[DFT (PBEsol)] PtCoSi4 (R-3m): density of states within about 0.2 eV of the Fermi level = 0.185 states/eV per atom
[PBE+D3(BJ)] trigonal Hf3ZrS4Se4 (P3m1, No. 156), 2D slab, 2 layers: cleavage energy = 0.47 J/m²
[HSE06@PBE] rhombohedral InAlO3 (R3m, No. 160), (11-20) face, 6.5 Å film: electron affinity = 4.52 eV
[DFT (LDA)] rhombohedral Ti2CN (R-3m, No. 166), (11-20) face, 8.9 Å film: density of states within about 0.2 eV of the Fermi level = 0.428 states/eV per atom
[DFT (PBEsol)] monoclinic IrCo6 (C2/m, No. 12), (100) face, 12.4 Å film: calculated band gap = 0.00 eV
[vdW-DF-C09] tetragonal NbC (I4/mmm, No. 139), N on the C site, under +1.6% of biaxial strain in the (001) plane, 1 in 16: density of states within about 0.4 eV of the Fermi level = 0.367 states/eV per atom
[DFT (PBE)] monoclinic CdZn2SSe2 (Cm, No. 8), (010) face, 8.1 Å film: mean distance to the nearest neighbour = 2.396 Å, distance between the film's outermost nuclei = 6.704 Å, shortest distance between two atoms = 2.284 Å
[r2SCAN+D3(BJ)] WSeS (C2/m): lattice constant a = 26.20 Å, lattice constant b = 3.232 Å, lattice constant c = 5.584 Å
[DFT (r2SCAN)] NiPt (P-6m2), (11-20) surface, 8.0 Å film: density of states within about 0.2 eV of the Fermi level = 0.856 states/eV per atom, spin polarisation near the Fermi level = -64.26 %, largest spin moment on one atom = 1.072 μB
[DFT (PBEsol)] tetragonal RuCoAl2 (P4/mmm, No. 123), (110) face, 4.1 Å film: density of states within about 0.2 eV of the Fermi level = 1.446 states/eV per atom
[PET-MAD-S 1.6 (machine-learned potential)] trigonal InAlN2 (P3m1, No. 156), (11-20) face, 5.0 Å film: surface energy = 1.71 J/m²
[PBE+D3] orthorhombic Ge2SnSiO8 (Immm, No. 71), neutral Ge monovacancy, 36-atom cell: net spin moment of the cell = 3.926 μB, largest spin moment on one atom = 0.565 μB